Relaxed structures from a DFT study of SiCl3 adsorbed on Si-terminated NiSi2(111) precovered with 7.8 O per nm²

They can include metastable forms and reference structures, such as a clean host or a free molecule. Learned potentials proposed many of the starting structures, and made any amorphous part.

A slab (Cl3Ni36O9Si73), relaxed in rev-vdW-DF2 with the first 54 atoms held:
121
Lattice="11.5344 0 0 -5.7672 9.9891 0 0 0 27.5" pbc="T T F"
Si 0 2.22 6
Si 3.845 2.22 6
Si 7.69 2.22 6
Si -1.922 5.55 6
Si 1.922 5.55 6
Si 5.767 5.55 6
Si -3.845 8.879 6
Si 0 8.879 6
Si 3.845 8.879 6
Ni 1.922 1.11 6.785
Ni 5.767 1.11 6.785
Ni 9.612 1.11 6.785
Ni 0 4.44 6.785
Ni 3.845 4.44 6.785
Ni 7.69 4.44 6.785
Ni -1.922 7.769 6.785
Ni 1.922 7.769 6.785
Ni 5.767 7.769 6.785
Si 0 0 7.57
Si 3.845 0 7.57
Si 7.69 0 7.57
Si -1.922 3.33 7.57
Si 1.922 3.33 7.57
Si 5.767 3.33 7.57
Si -3.845 6.659 7.57
Si 0 6.659 7.57
Si 3.845 6.659 7.57
Si 1.922 1.11 9.139
Si 5.767 1.11 9.139
Si 9.612 1.11 9.139
Si 0 4.44 9.139
Si 3.845 4.44 9.139
Si 7.69 4.44 9.139
Si -1.922 7.769 9.139
Si 1.922 7.769 9.139
Si 5.767 7.769 9.139
Ni 0 0 9.924
Ni 3.845 0 9.924
Ni 7.69 0 9.924
Ni -1.922 3.33 9.924
Ni 1.922 3.33 9.924
Ni 5.767 3.33 9.924
Ni -3.845 6.659 9.924
Ni 0 6.659 9.924
Ni 3.845 6.659 9.924
Si 0 2.22 10.709
Si 3.845 2.22 10.709
Si 7.69 2.22 10.709
Si -1.922 5.55 10.709
Si 1.922 5.55 10.709
Si 5.767 5.55 10.709
Si -3.845 8.879 10.709
Si 0 8.879 10.709
Si 3.845 8.879 10.709
Si 3.842 0 12.283
Si -1.916 3.32 12.282
Si 1.951 3.373 12.304
Si 5.798 3.36 12.303
Si -3.803 6.606 12.305
Si 3.88 6.649 12.304
Si 0.036 6.67 12.264
Si 5.77 9.922 12.297
Si 1.936 9.983 12.276
Ni -0.005 2.185 13.008
Ni 7.716 2.197 13.018
Ni 3.862 2.258 12.999
Ni 5.795 5.565 13.027
Ni -3.853 8.819 13.023
Ni -1.807 5.51 13.054
Ni 1.937 5.591 13.114
Ni -0.018 8.888 13.051
Ni 3.846 8.861 13.058
Si 1.947 1.086 13.698
Si 9.631 1.099 13.926
Si 5.764 1.154 13.872
Si 7.676 4.445 13.892
Si -1.932 7.735 13.876
Si 1.897 7.833 13.949
Si 0.099 4.357 13.984
Si 3.943 4.512 14.019
Si 5.738 7.692 14.087
Si 0.169 2.175 15.386
Si 7.71 2.151 15.386
Si 3.971 2.341 15.409
Si -1.724 5.42 15.409
Si -0.039 8.924 15.426
Si 3.773 8.895 15.416
Si 1.872 5.743 15.47
Si -3.892 8.803 15.451
Ni 2.171 1.032 15.878
Ni 7.945 4.34 16.112
Ni 9.811 1.047 16.172
Ni 5.791 1.155 16.177
Ni -1.993 7.669 16.167
Ni 0.229 4.393 16.336
Ni 3.636 4.511 16.267
Ni 1.824 7.907 16.307
Ni 5.615 8.093 16.423
Si -1.862 9.909 16.802
Si 3.782 6.7 16.858
Si -0.053 6.671 16.976
Si 5.898 4.857 17.068
Si 0.335 0.393 17.189
Si -3.496 6.328 17.16
Si 9.245 3.114 17.395
O 2.007 3.834 17.484
O 6.446 6.448 17.723
Si 2.256 2.252 17.815
Si 7.318 0.707 17.904
O -0.876 3.676 17.87
O 1.912 9.142 17.886
O 8.77 1.629 18.057
Si 5.227 2.212 18.2
O 5.619 3.825 18.348
O 1.012 1.311 18.462
O 3.652 2.088 18.72
O 6.33 1.352 19.107
Si -0.479 6.566 19.3
Cl -2.532 5.939 19.554
Cl -0.493 8.425 20.158
Cl 0.659 5.308 20.425

A slab (Cl3Ni36O9Si73), relaxed in rev-vdW-DF2 with the first 54 atoms held:
121
Lattice="11.5344 0 0 -5.7672 9.9891 0 0 0 27.5" pbc="T T F"
Si 0 2.22 6
Si 3.845 2.22 6
Si 7.69 2.22 6
Si -1.922 5.55 6
Si 1.922 5.55 6
Si 5.767 5.55 6
Si -3.845 8.879 6
Si 0 8.879 6
Si 3.845 8.879 6
Ni 1.922 1.11 6.785
Ni 5.767 1.11 6.785
Ni 9.612 1.11 6.785
Ni 0 4.44 6.785
Ni 3.845 4.44 6.785
Ni 7.69 4.44 6.785
Ni -1.922 7.769 6.785
Ni 1.922 7.769 6.785
Ni 5.767 7.769 6.785
Si 0 0 7.57
Si 3.845 0 7.57
Si 7.69 0 7.57
Si -1.922 3.33 7.57
Si 1.922 3.33 7.57
Si 5.767 3.33 7.57
Si -3.845 6.659 7.57
Si 0 6.659 7.57
Si 3.845 6.659 7.57
Si 1.922 1.11 9.139
Si 5.767 1.11 9.139
Si 9.612 1.11 9.139
Si 0 4.44 9.139
Si 3.845 4.44 9.139
Si 7.69 4.44 9.139
Si -1.922 7.769 9.139
Si 1.922 7.769 9.139
Si 5.767 7.769 9.139
Ni 0 0 9.924
Ni 3.845 0 9.924
Ni 7.69 0 9.924
Ni -1.922 3.33 9.924
Ni 1.922 3.33 9.924
Ni 5.767 3.33 9.924
Ni -3.845 6.659 9.924
Ni 0 6.659 9.924
Ni 3.845 6.659 9.924
Si 0 2.22 10.709
Si 3.845 2.22 10.709
Si 7.69 2.22 10.709
Si -1.922 5.55 10.709
Si 1.922 5.55 10.709
Si 5.767 5.55 10.709
Si -3.845 8.879 10.709
Si 0 8.879 10.709
Si 3.845 8.879 10.709
Si -1.907 3.339 12.26
Si 5.762 3.346 12.279
Si 1.923 3.363 12.299
Si -3.82 6.642 12.272
Si 0.023 6.673 12.269
Si 3.855 6.673 12.29
Si -5.727 9.943 12.286
Si -1.915 9.939 12.299
Si 1.956 9.971 12.293
Ni -0.016 2.205 12.985
Ni 3.837 2.194 13.005
Ni 7.706 2.234 12.99
Ni -1.881 5.557 13.03
Ni 0.027 8.861 13.049
Ni 1.923 5.6 13.12
Ni 5.782 5.567 13.058
Ni 3.891 8.881 13.115
Ni -3.81 8.795 13.156
Si 1.884 1.086 13.747
Si 5.775 1.11 13.73
Si 3.862 4.417 13.809
Si 7.717 4.454 13.832
Si 9.61 1.14 13.888
Si 0.017 4.408 13.909
Si 5.78 7.73 14.033
Si -1.828 7.751 14.029
Si 1.939 7.837 14.032
Si 7.669 2.245 15.338
Si 0.009 2.221 15.372
Si 3.673 2.293 15.412
Si -1.849 5.571 15.39
Si 5.791 5.543 15.487
Si 1.826 5.683 15.504
Si 0.044 8.936 15.5
Si 3.904 8.916 15.521
Si -3.786 8.756 15.569
Ni 5.748 1.157 15.942
Ni 1.894 1.01 15.96
Ni 3.723 4.618 16.039
Ni 9.614 1.137 16.108
Ni 7.785 4.468 16.076
Ni -0.014 4.41 16.17
Ni -1.824 7.741 16.4
Ni 1.942 7.923 16.389
Ni 5.831 7.744 16.464
O 4.776 2.795 16.764
Si 3.812 0.039 16.877
Si 0.027 0.09 16.916
Si -3.751 6.53 16.97
Si 3.849 6.728 17.03
Si 9.177 3.235 17.334
Si 0.575 6.208 17.589
Si 7.177 0.98 17.834
O -0.911 3.732 17.808
O 1.596 9.389 17.91
O -0.72 7.041 17.98
O 8.658 1.804 18.076
Si 3.041 4.821 18.225
O 3.781 0.862 18.355
Si 4.616 2.278 18.37
O 1.542 5.342 18.705
O 6.145 1.911 18.838
Si 5.898 7.77 18.784
O 3.726 3.519 19.031
Cl -3.961 8.719 19.579
Cl 5.983 5.886 19.731
Cl 4.287 8.716 19.697

A slab (Cl3Ni36O9Si73), relaxed in rev-vdW-DF2 with the first 54 atoms held:
121
Lattice="11.5344 0 0 -5.7672 9.9891 0 0 0 27.5" pbc="T T F"
Si 0 2.22 6
Si 3.845 2.22 6
Si 7.69 2.22 6
Si -1.922 5.55 6
Si 1.922 5.55 6
Si 5.767 5.55 6
Si -3.845 8.879 6
Si 0 8.879 6
Si 3.845 8.879 6
Ni 1.922 1.11 6.785
Ni 5.767 1.11 6.785
Ni 9.612 1.11 6.785
Ni 0 4.44 6.785
Ni 3.845 4.44 6.785
Ni 7.69 4.44 6.785
Ni -1.922 7.769 6.785
Ni 1.922 7.769 6.785
Ni 5.767 7.769 6.785
Si 0 0 7.57
Si 3.845 0 7.57
Si 7.69 0 7.57
Si -1.922 3.33 7.57
Si 1.922 3.33 7.57
Si 5.767 3.33 7.57
Si -3.845 6.659 7.57
Si 0 6.659 7.57
Si 3.845 6.659 7.57
Si 1.922 1.11 9.139
Si 5.767 1.11 9.139
Si 9.612 1.11 9.139
Si 0 4.44 9.139
Si 3.845 4.44 9.139
Si 7.69 4.44 9.139
Si -1.922 7.769 9.139
Si 1.922 7.769 9.139
Si 5.767 7.769 9.139
Ni 0 0 9.924
Ni 3.845 0 9.924
Ni 7.69 0 9.924
Ni -1.922 3.33 9.924
Ni 1.922 3.33 9.924
Ni 5.767 3.33 9.924
Ni -3.845 6.659 9.924
Ni 0 6.659 9.924
Ni 3.845 6.659 9.924
Si 0 2.22 10.709
Si 3.845 2.22 10.709
Si 7.69 2.22 10.709
Si -1.922 5.55 10.709
Si 1.922 5.55 10.709
Si 5.767 5.55 10.709
Si -3.845 8.879 10.709
Si 0 8.879 10.709
Si 3.845 8.879 10.709
Si -1.909 3.325 12.257
Si 1.947 3.343 12.298
Si 5.758 3.359 12.295
Si 7.693 6.646 12.258
Si 0.033 6.671 12.258
Si 3.879 6.718 12.303
Si -1.939 9.942 12.298
Si 5.794 9.93 12.304
Si 1.966 9.973 12.295
Ni -0.021 2.174 12.996
Ni 7.719 2.235 12.986
Ni -1.907 5.575 12.996
Ni 0.011 8.847 13.012
Ni 3.848 2.194 13.063
Ni 1.971 5.619 13.055
Ni 5.775 5.581 13.07
Ni -3.81 8.774 13.172
Ni 3.87 8.918 13.2
Si 5.807 1.088 13.647
Si 0.027 4.429 13.634
Si 1.882 1.056 13.775
Si 7.717 4.465 13.794
Si 3.849 4.449 13.853
Si 9.586 1.175 14.027
Si -1.832 7.742 14.032
Si 1.924 7.826 14.017
Si 5.763 7.751 14.076
Si -0.029 2.202 15.44
Si 7.61 2.292 15.371
Si -1.823 5.531 15.356
Si -0.005 8.929 15.446
Si 3.523 2.343 15.459
Si 5.792 5.598 15.537
Si 1.861 5.746 15.535
Si -3.757 8.71 15.598
Si 3.891 9.009 15.627
Ni 5.639 1.146 15.804
Ni 0.077 4.415 15.819
Ni 1.838 0.95 16.018
Ni 7.791 4.498 16.023
Ni 3.733 4.629 16.101
Ni 1.943 7.995 16.333
Ni 9.471 1.27 16.388
Ni -1.728 7.636 16.433
Ni 5.807 7.833 16.556
O 4.797 2.796 16.657
Si -1.947 9.983 16.889
Si -0.084 0.197 17.02
Si -1.776 3.49 17.017
Si -3.74 6.549 16.977
Si 3.834 6.737 17.086
Si 7.438 0.886 17.549
O 1.508 9.303 17.803
Si 0.01 5.236 17.945
O -0.431 6.778 17.868
O 4.067 0.827 18.333
Si 4.852 2.272 18.272
Si 3.01 4.652 18.305
O -1.223 4.18 18.446
O 6.458 1.939 18.511
O 1.407 4.684 18.711
O 3.568 6.188 18.662
Si 6.1 7.901 18.869
O 3.975 3.454 19.021
Cl -3.77 8.976 19.51
Cl 6.414 6.058 19.812
Cl 4.527 8.828 19.861

A slab (Ni36O9Si72), relaxed in rev-vdW-DF2 with the first 54 atoms held:
117
Lattice="11.5344 0 0 -5.7672 9.9891 0 0 0 27.5" pbc="T T F"
Si 0 2.22 6
Si 3.845 2.22 6
Si 7.69 2.22 6
Si -1.922 5.55 6
Si 1.922 5.55 6
Si 5.767 5.55 6
Si -3.845 8.879 6
Si 0 8.879 6
Si 3.845 8.879 6
Ni 1.922 1.11 6.785
Ni 5.767 1.11 6.785
Ni 9.612 1.11 6.785
Ni 0 4.44 6.785
Ni 3.845 4.44 6.785
Ni 7.69 4.44 6.785
Ni -1.922 7.769 6.785
Ni 1.922 7.769 6.785
Ni 5.767 7.769 6.785
Si 0 0 7.57
Si 3.845 0 7.57
Si 7.69 0 7.57
Si -1.922 3.33 7.57
Si 1.922 3.33 7.57
Si 5.767 3.33 7.57
Si -3.845 6.659 7.57
Si 0 6.659 7.57
Si 3.845 6.659 7.57
Si 1.922 1.11 9.139
Si 5.767 1.11 9.139
Si 9.612 1.11 9.139
Si 0 4.44 9.139
Si 3.845 4.44 9.139
Si 7.69 4.44 9.139
Si -1.922 7.769 9.139
Si 1.922 7.769 9.139
Si 5.767 7.769 9.139
Ni 0 0 9.924
Ni 3.845 0 9.924
Ni 7.69 0 9.924
Ni -1.922 3.33 9.924
Ni 1.922 3.33 9.924
Ni 5.767 3.33 9.924
Ni -3.845 6.659 9.924
Ni 0 6.659 9.924
Ni 3.845 6.659 9.924
Si 0 2.22 10.709
Si 3.845 2.22 10.709
Si 7.69 2.22 10.709
Si -1.922 5.55 10.709
Si 1.922 5.55 10.709
Si 5.767 5.55 10.709
Si -3.845 8.879 10.709
Si 0 8.879 10.709
Si 3.845 8.879 10.709
Si -1.911 3.327 12.262
Si 1.952 3.34 12.306
Si 5.766 3.35 12.286
Si 7.693 6.647 12.257
Si 0.032 6.67 12.263
Si 3.87 6.711 12.307
Si 5.794 9.938 12.308
Si -1.925 9.952 12.291
Si 1.951 9.985 12.283
Ni -0.019 2.179 13.015
Ni 7.72 2.241 12.998
Ni -1.919 5.58 13.008
Ni 5.776 5.562 13.036
Ni 0.015 8.848 13.019
Ni 3.86 2.201 13.068
Ni 1.967 5.613 13.078
Ni -3.792 8.789 13.128
Ni 3.845 8.928 13.149
Si 0.008 4.436 13.627
Si 5.81 1.089 13.672
Si 1.891 1.056 13.785
Si 7.712 4.468 13.828
Si 3.861 4.45 13.875
Si 5.76 7.751 13.937
Si 9.585 1.174 14.032
Si -1.835 7.746 14.043
Si 1.928 7.828 14.037
Si 7.619 2.291 15.391
Si -1.811 5.53 15.384
Si -0.03 2.165 15.494
Si 3.548 2.316 15.464
Si 5.819 5.58 15.491
Si 0.006 8.916 15.458
Si 1.921 5.743 15.579
Si -3.733 8.707 15.577
Si 3.87 9.02 15.579
Ni 5.655 1.13 15.835
Ni 0.135 4.404 15.806
Ni 1.854 0.939 16.032
Ni 7.817 4.504 16.068
Ni 3.779 4.614 16.13
Ni 5.785 7.833 16.229
Ni 9.479 1.252 16.398
Ni -1.737 7.63 16.445
Ni 1.965 7.973 16.367
O 4.798 2.779 16.688
Si -1.943 9.97 16.914
Si 11.471 0.067 17.012
Si -1.734 3.486 17.022
Si 7.682 6.607 17.014
Si 3.949 6.755 17.101
Si 7.454 0.848 17.572
O -0.401 6.786 17.844
O 1.552 9.264 17.842
Si 0.109 5.265 17.928
Si 4.851 2.245 18.302
Si 3.13 4.712 18.347
O 4.021 0.821 18.369
O -1.092 4.168 18.421
O 6.452 1.884 18.533
O 1.521 4.811 18.731
O 3.807 6.209 18.698
O 4.031 3.463 19.06
